Calculated properties

rhombohedral K₂O₆BrCl (R3m) / SevenNet-0 (machine-learned potential) / formation energy from the elements: -0.7 eV/atom
NiCuAl2 (P4/mmm) / SevenNet-0 (machine-learned potential) (remark: doubtful: it relaxed to a cell whose proportions differ from the given one's by over 8%; without LO-TO splitting) / top zone-centre optical mode: 303 1/cm